DFT results

Compound  System  Functional  Remark  Result
polar orthorhombic (Pca21) HfO₂ with Y on 6.25% of the cation sites and F on 3.12% of the anion sites  stress-free, one quasi-random Hf30Y2O62F2 cell, uniform polarization reversal with oxygen crossing the cation planes, through Pbcm  HSE06 on r2SCAN+rVV10 geometries  -  calculated Eg (at the transition state) 5.87 eV
polar o-ZrO₂ with 3.12% of the cations replaced by Ba and 1.56% of the O sites left vacant as compensation  (001) film at 0% biaxial strain, one quasi-random Zr31BaO63 cell, uniform polarization reversal with the polar and spacer layers swapping roles  HSE06 on r2SCAN+rVV10 geometries  -  calculated Eg (at the transition state) 5.38 eV
wurtzite-type ZnO with magnesium substituted on 16.7% of the cation sites  (0001) film at +1% biaxial strain, one quasi-random Zn40Mg8O48 cell, lowest unconstrained path found for polarization reversal in 48 formula units  HSE06 on r2SCAN+rVV10 geometries  -  calculated Eg (at the transition state) 2.97 eV
wurtzite-type GaN with erbium substituted on 8.33% of the cation sites  stress-free, one quasi-random Ga44Er4N48 cell, uniform polarization reversal through the layered hexagonal structure  HSE06 on r2SCAN+rVV10 geometries  4f levels left out  calculated Eg (at the transition state) 2.57 eV
polar o-Hf₀.₅Zr₀.₅O₂ with 6.25% of the cations replaced by Sc and 1.56% of the O sites left vacant as compensation  (111) film at +2% biaxial strain, one quasi-random Hf15Zr15Sc2O63 cell, uniform polarization reversal with oxygen crossing the cation planes, through Pbcm  HSE06 on r2SCAN+rVV10 geometries  -  calculated Eg (at the transition state) 4.96 eV
wurtzite-type Al₀.₆₇Sc₀.₃₃N with yttrium substituted on 16.7% of the cation sites  (0001) film at +2% biaxial strain, one quasi-random Al24Sc16Y8N48 cell  HSE06 on r2SCAN+rVV10 geometries  this method missed its lab check  calculated Eg (counting any defect levels) 3.38 eV
ZrO₂ in the antipolar Pbca phase with Ge substituting on 6.25% of cation sites and uncompensated V_O on 3.12% of O sites  stress-free, one quasi-random Zr30Ge2O62 cell  HSE06 on r2SCAN+rVV10 geometries  not checked against measurements  calculated Eg (counting any defect levels) 3.61 eV
rutile TiO2  (101) film strained 50% of the way to the lattice of IrO2, space group P21/c  r2SCAN+rVV10  not checked against measurements  calculated Eg 2.23 eV
Mn-doped tetragonal (P42/nmc) HfO₂ with Mn on 6.25% of cation sites and compensating vacancies on 3.12% of O sites  stress-free, one quasi-random Hf30Mn2O62 cell  hybrid DFT (HSE06)  not checked against measurements; the tetragonal cell is distorted, and is tetragonal only on average  calculated Eg (counting any defect levels) 4.76 eV
rock salt Ga0.75Sc0.25N with Gd on 16.7% of the cation sites  stress-free, one quasi-random Ga28Sc12Gd8N48 cell  DFT (PBEsol)  the same calculation in HSE06 missed its lab check; 4f levels left out  calculated Eg (counting any defect levels) 1.51 eV
Zn-doped tetragonal (P42/nmc) ZrO₂ with Zn on 3.12% of cation sites and compensating vacancies on 1.56% of O sites  stress-free, one quasi-random Zr31ZnO63 cell  hybrid DFT (HSE06)  not checked against measurements  calculated Eg (counting any defect levels) 5.60 eV
bilayer heterostructure of H-WSTe atop MoSe₂ (stacking sequence AbA CaC, Te-W-S with Te at the interface)  sites lettered from the bottom, anions in capitals, strained to a common lattice  HSE06 on r2SCAN+rVV10 geometries  not checked against measurements  calculated Eg 0.86 eV